Crystal	Symmetry	Case	Functional	Result	measured
orthorhombic TaTi5	Cmmm	-	EAM (force field)	lowest Γ-point phonon frequency excluding acoustic modes (imaginary reported as negative) 36.69 cm-1	-
orthorhombic AlGaB2Sb4	Pmm2	+3% biaxial strain parallel to (001), zero out-of-plane strain	optPBE-vdW	lowest Γ-point phonon frequency excluding acoustic modes (imaginary reported as negative) 62.99 cm-1	-
tetragonal SnSi6C	P-42m	-	BLYP	lowest Γ-point phonon frequency excluding acoustic modes (imaginary reported as negative) 108.4 cm-1	-
trigonal Al2In2NSb3	P3m1	-	DFT (PBEsol)	lowest Γ-point phonon frequency excluding acoustic modes (imaginary reported as negative) 26.64 cm-1	-
orthorhombic SnBa2Ge	Amm2	(001)-plane biaxial strain: +2.25%	MACE-MPA-0 (machine-learned potential)	lowest Γ-point phonon frequency excluding acoustic modes (imaginary reported as negative) 56.83 cm-1	-
tetragonal GaAl4	I4/m	-	DFT (PBEsol)	lowest Γ-point phonon frequency excluding acoustic modes (imaginary reported as negative) 138.6 cm-1	-
orthorhombic SnZrO4	Cmmm	-	optB88-vdW	lowest Γ-point phonon frequency excluding acoustic modes (imaginary reported as negative) 115.4 cm-1	-
hexagonal BaCsCO3F	P-6m2	-	SevenNet-0 (machine-learned potential)	lowest Γ-point phonon frequency excluding acoustic modes (imaginary reported as negative) 58.47 cm-1	-
monoclinic Pt2CdSi2	C2/m	in the MgPt2Si2 lattice	HSE06 hybrid DFT	lowest Γ-point phonon frequency excluding acoustic modes (imaginary reported as negative) 71.60 cm-1	-
Hf3Mo2Pd	P4/mmm	-	PET-MAD-S 1.6 (machine-learned potential)	lowest Γ-point phonon frequency excluding acoustic modes (imaginary reported as negative) 62.00 cm-1	-
orthorhombic SiGe	Amm2	in the SiSn lattice	DFT-LDA	lowest Γ-point phonon frequency excluding acoustic modes (imaginary reported as negative) 83.30 cm-1	-
tetragonal AlScCu2Se4	I-42m	+1.5% biaxial strain parallel to (001), zero out-of-plane strain	DFT (PBEsol)	lowest Γ-point phonon frequency excluding acoustic modes (imaginary reported as negative) 53.15 cm-1	-
rhombohedral CoI3	R-3	under 1.5 GPa	rVV10	lowest Γ-point phonon frequency excluding acoustic modes (imaginary reported as negative) 62.76 cm-1	-
monoclinic NbCuO3	C2/m	(100)-plane biaxial strain: -1.5%	DFT (PBEsol)	lowest Γ-point phonon frequency excluding acoustic modes (imaginary reported as negative) 35.84 cm-1	-
PbSn4S5	R-3m	-	r2SCAN meta-GGA	lowest Γ-point phonon frequency excluding acoustic modes (imaginary reported as negative) -69.01 cm-1	-
tetragonal Ni2AgMo	I-4m2	-	MACE-MPA-0 (machine-learned potential)	lowest Γ-point phonon frequency excluding acoustic modes (imaginary reported as negative) 107.8 cm-1	-
Ta2O5	Pmmn	-3% uniaxial strain along [010]	r2SCAN meta-GGA	lowest Γ-point phonon frequency excluding acoustic modes (imaginary reported as negative) 24.07 cm-1; average κL at 300 K 9.735 W/m-K; average κL at 300 K (isotopically pure) 9.741 W/m-K	Ta2O5 (phase not stated): thermal conductivity 0.2 W/(m K) (thin film coating, photothermal displacement)
HfSn2O6	R-3	at 2 GPa	rVV10	lowest Γ-point phonon frequency excluding acoustic modes (imaginary reported as negative) 34.70 cm-1	-
tetragonal Os2YGeAs	I4mm	-	DFT (PBEsol)	lowest Γ-point phonon frequency excluding acoustic modes (imaginary reported as negative) 107.4 cm-1	-
hexagonal MoWS4	P-6m2	-	r2SCAN+D3(BJ)	lowest Γ-point phonon frequency excluding acoustic modes (imaginary reported as negative) 29.42 cm-1	-
tetragonal TaSc4Mg3	P4/mmm	-	PET-OMat-S (machine-learned potential)	lowest Γ-point phonon frequency excluding acoustic modes (imaginary reported as negative) 55.95 cm-1	-
tetragonal BiZnZr	I4/mmm	-	DFT (PBEsol)	lowest Γ-point phonon frequency excluding acoustic modes (imaginary reported as negative) 60.91 cm-1	-
rhombohedral Sn2Au	R-3m	[11-20]–[0001] shear strain: +0.75%	HSE06 hybrid DFT	lowest Γ-point phonon frequency excluding acoustic modes (imaginary reported as negative) 101.5 cm-1	-
trigonal SnZrHfSe6	P312	-1.5% biaxial strain parallel to (0001), zero out-of-plane strain	r2SCAN+D3(BJ)	lowest Γ-point phonon frequency excluding acoustic modes (imaginary reported as negative) 43.47 cm-1	-